SrPdP [P-6m2, hexagonal] by PBEsol => elastic-constant Debye temperature TD 295.7 K
Zr2RuHg [P4/mmm, tetragonal] by optB86b-vdW => volume 19.3 A^3/atom
Ti2TaCN2 [Imm2, orthorhombic] by r²SCAN+rVV10 => electronic DOS in a window of about ±0.2 eV centered on the Fermi energy 0.355 states/eV per atom, direction-averaged Drude plasma frequency 6.681 eV, mean ρ0 × λ over crystal directions 8.145 10⁻¹⁶ Ω m²
ZrVW [Imma] by PBEsol+DMFT => calculated bandgap energy 0.00 eV